DFT results

Calculations on the surface reaction Al(CH2CHCH2)(CH3)_ads → Al(CH3)_ads + CH2CHCH2_ads at the Al/Co-terminated (110) surface of CoAl with rev-vdW-DF2 (remark: this method missed its lab check) yield an energy barrier for the surface reaction from the adsorbed initial state of 0.19 eV.
With rev-vdW-DF2, we obtain for the reaction SiCl2SiCl3* → SiCl3* + SiCl2* on Si-terminated tetragonal MoSi2(112) precovered with 3.2 CH per nm² (1.24 nm² cell) (remark: this method missed its lab check on clean surfaces' barriers; the barrier may be too high, as the path starts above the reactants' lowest state; the surface itself rearranges) an energy barrier for the surface reaction from the adsorbed initial state of 0.81 eV.